Computed values

orthorhombic V$_{2}$C, Se in an interstitial position (Se$_\text{i}$) by DFT (r2SCAN) (remark: with the framework broken) → binding energy for single-Se insertion -2.71 eV
Mg$_{2}$As$_{2}$O$_{7}$·2H$_{2}$O in P2$_{1}$/c, monoclinic, Se in an interstitial position (Se$_\text{i}$) by DFT (r2SCAN) (remark: with the framework broken) → binding energy for single-Se insertion -2.82 eV